Calculated properties

crystal & space group & system & functional & remark & result \\
\hline
ferroelectric orthorhombic HfO2 & - & complex of substitutional carbon on the oxygen site and substitutional carbon on the oxygen site (C_O–C_O), charge +1, spin 1/2, on the O site with 4 Hf at a mean 2.18 Å and the O site with 4 Hf at a mean 2.18 Å, about C1 symmetry, nucleus: Hf with 5 O at 2.03 to 2.22 Å and 2 C at 2.23 to 2.26 Å, 2.23 Å from the atom with the most spin & PBEsol on HSE06 geometries & hardly checked against measurements for such a metal; the electron may be partly the host's own; the orbital term is left out, and may be large; the isotropic part lacks core polarization & isotropic hyperfine coupling constant of ¹⁷⁷Hf -18.0 MHz; dipolar ¹⁷⁷Hf hyperfine coupling constant T (A∥ = a_iso + 2T) 8.92 MHz \\
beta-Ga2O3 & C2/m & complex of substitutional lithium on the gallium site and substitutional zinc on the gallium site (Li_Ga–Zn_Ga), charge 0, spin 1/2, on the Ga site with 4 O at a mean 1.84 Å and the Ga site with 4 O at a mean 1.84 Å, about C1 symmetry, nucleus: Ga with 4 O at 1.82 to 1.87 Å, 1.87 Å from the atom with the most spin & PBEsol on HSE06 geometries & the isotropic part lacks core polarization & A_iso(⁶⁹Ga) -65.9 MHz; axial hyperfine coupling constant b of ⁶⁹Ga (with A∥ = a + 2b) 1.44 MHz \\
hexagonal La2O3 & P-3m1 & complex of substitutional aluminum on the lanthanum site and substitutional aluminum on the lanthanum site (Al_La–Al_La), charge +1, spin 1/2, about C1 symmetry, nucleus: O with 5 La at 2.74 to 2.81 Å and 6 O at 2.96 to 3.14 Å, with the most spin & DFT-HSE06 & - & ¹⁷O Fermi contact term -39.8 MHz; anisotropic ¹⁷O hyperfine coupling constant b (A∥ = a + 2b) -126 MHz; ¹⁷O quadrupole coupling constant -16.0 MHz; EFG asymmetry (V_xx − V_yy)/V_zz 0.01; Voronoi atomic spin population ρ 0.895 electrons; N_s↑ − N_s↓ in the atom's PAW sphere 0.012 electrons \\
gaseous TePhCl⁻ & - & doublet, anion of: chloro(phenyl)tellurium & ωB97X-D3(BJ) & - & distance from the tellurium centre to a ligand carbon atom 2.102 angstrom; Te-Cl internuclear distance 2.888 angstrom; bond angle ∠(C–Te–Cl) 92 degrees \\
reaction [TaF(OH)5]⁻ + HF ⇌ [TaOF2(OH)2(H2O)]⁻ + H2O in aqueous solution & - & - & PBE0-D3(BJ)/SMD//B3LYP-D4 with 12 explicit outer waters & not checked against measurements, and ωB97M-V/SMD's mean absolute error on binding constants is 2.5 log units & log10(K_eq) at T = 25 °C 9.1 \\
BN & F-43m & complex of substitutional oxygen on the nitrogen site and substitutional sulfur on the nitrogen site (O_N–S_N), charge +1, spin 1/2, about Cs symmetry, nucleus: B with 4 N at 1.55 to 1.58 Å, 2.3 Å from the atom with the most spin, mean of 2 alike & r²SCAN on HSE06 geometries & this charge is never the stable one; in a test radical the isotropic part was over 25% off the all-electron value & ¹¹B Fermi contact term A_iso 14.2 MHz; dipolar hyperfine coupling T of ¹¹B (A∥ = a_iso + 2T) -0.90 MHz \\
molybdenum phosphide (MoP) & P-6m2 & sodium interstitial migration & optB86b-vdW on r²SCAN geometries & not checked against measurements & migration energy for three-dimensional diffusion 0.83 eV; formation energy of the highest transition state for Na migration, referenced to bulk Na 8.23 eV \\
am-Ta2O5 with a surface OH concentration of 4.7 per nm² & - & N atom (in C7H12HfNO; bonded to 2 C and Hf; accepting an H bond from O) of the adsorbed product of the step O-Hf(C5H5)(NMe2)2* + H2O → O-Hf(C5H5)(NMe2)(OH)* + HNMe2 (earlier: HfCp(NMe2)3 binds at O-H and loses NMe2 as HNMe2), adsorbate coverage of 0.79 per nm² & r²SCAN ΔSCF on r²SCAN+rVV10 geometries & not checked against measurements; one small patch, and a learned potential made the glass; the surface is metastable, as it has a lower form; the product may have lower forms & N 1s core-level shift (CLS) vs. N bonded to 2 C and Hf in gas-phase CpHf(NMe2)3, averaged over 3 such atoms -0.06 eV; ΔE_IS(N 1s) relative to N bonded to 2 C and Hf in gaseous HfCp(NMe2)3, averaged over 3 such atoms 0.97 eV; final-state effect in the N 1s core-level binding energy shift with respect to N coordinated to 2 C and Hf in gas-phase (C5H5)Hf(NMe2)3, averaged over 3 such atoms -1.03 eV \\
α-Al2O3 & - & complex of substitutional germanium on the aluminum site and substitutional yttrium on the aluminum site (Ge_Al–Y_Al), charge 0, spin 1/2, about C3 symmetry, nucleus: Al with 6 O at 1.84 to 1.99 Å, 3.49 Å from the atom with the most spin, mean of 3 alike & DD-PBE0 on HSE06 geometries & this charge is never the stable one & quadrupole coupling constant C_Q(²⁷Al) -3.34 MHz; Voronoi atomic spin population ρ 0.002 electrons \\
reaction Mo(N(CH3)2)4* → Mo(N(CH3)2)3* + N(CH3)2* on Mo(110) precovered with 5.7 CH3 per nm² & - & supercell area of 1.75 nm² & optB88-vdW//rev-vdW-DF2 & the same calculation in rev-vdW-DF2 missed its lab check on clean surfaces' barriers; any barrier to entering the layer is left out & saddle-point energy with respect to the gaseous reactant -0.38 eV \\
substitutional Cl on the Sc sublattice at the Al3Sc(111)/Si-terminated 3C-SiC(111) coincidence interface & - & one impurity atom per 1.16 nm², near-coincidence match of 4:13 surface cells, in-plane rotation 13.9°, misfit accommodated by straining SiC 4.1% and 4.1% & RPBE & the same calculation in r2SCAN missed its lab check; an idealized interface, with no sites tried inside the SiC; the conductor would break within itself first; includes a transfer of charge that parted faces wouldn't have & change in Griffith work of interfacial separation per solute atom (Rice-Wang, negative if embrittling), solute on the SiC fracture surface -1.62 eV \\
amorphous phase of In-Ga-Zn-O with 2:3:1 cation stoichiometry & - & In atom (bonded to 5 O; 2.85 Å from the defect) at an O vacancy holding one H (charge -1; as H on metal; the missing O was bonded to 2 In, 1 Ga and 1 Zn; nearest metals In at 1.7 Å, Zn at 2.2 Å, Ga at 2.3 Å, In at 3.1 Å and Ga at 3.4 Å) & DFT-r2SCAN & such values missed their lab check, which had only other elements; a learned potential made the glass; it may ionize in a larger cell; metals trap two of the electrons, and in HSE06 such forms are almost never as stable as charge +1 & C_Q(¹¹⁵In) -217 MHz; electric-field-gradient (EFG) asymmetry η 0.19 \\
bare Si(111), with adatoms and rest atoms (2×2) & - & surface Si atom (bonded to 3 Si, and to S of the adsorbate; 0.2 Å above the adsorbate-free surface's top heavy atom) beside reacted H2S (split into SH (on Si) and H (on Si)), adsorbate coverage of 0.65 per nm² & PBEsol ΔSCF on r²SCAN+rVV10 geometries & its lab check passed, but had no case like this; the real surface's full reconstruction is left out; other products may be lower & BE(Si 2p3/2) relative to E_vac of the surface prior to adsorption (single-line experimental calibration) 104.92 eV; XPS chemical shift of Si 2p3/2 from the substrate component 0.69 eV \\
isolated Zr adatom on Cu(110) & - & - & RPBE & the same calculation in r2SCAN+rVV10 missed its lab check on metal adatoms; the adatom is metastable, as it's lower once it enters or rearranges the surface & E_ads (vs. isolated atom, negative = bound) -4.412 eV \\
gallium aluminum phosphide (Ga3AlP4) & P-43m & substitutional cobalt on the aluminum site (Co_Al), alloy with ordered site occupancies & DFT-HSE06 & this method missed its lab check & max. stable charge state q 0.00 e; lower limit of the stable charge states -1 e \\
amorphous Ga-Zn-O with Ga:Zn = 2:1 & - & Zn atom (neighbours O at 1.87, 1.94 and 2.01 Å; H at 1.63 Å; nearest metal Ga at 3.00 Å; 1.63 Å from the defect) at interstitial H (charge -1; as H on metal; nearest metals Zn at 1.6 Å, Zn at 1.7 Å, Zn at 2.8 Å, Ga at 3.0 Å and Zn at 3.1 Å) & LAK ΔSCF on r²SCAN geometries & not checked against measurements; a learned potential made the glass; usually not the lowest form at this charge; without the cell's charged background, about 0.2 eV higher per unit of positive charge & Zn 2p XPS binding energy shift vs. the mean over Zn atoms in the defect-free film -0.33 eV \\